## Zr2CuAu3Al2 in P3m1
r²SCAN results
DOS at E_F with SOC: 0.50 per eV per atom

## Ca12Au5N2 in C2/m
r²SCAN results
DOS at E_F with SOC: 0.35 per eV per atom

## ordered Ta₁.₅Nb₁.₅Ir in Pmm2
r²SCAN results
DOS at E_F with SOC: 0.42 per eV per atom
E_coh (SOC): 7.33 eV atom⁻¹

## SnZnLa₂ in P2₁/m
r²SCAN results
DOS at E_F with SOC: 0.63 per eV per atom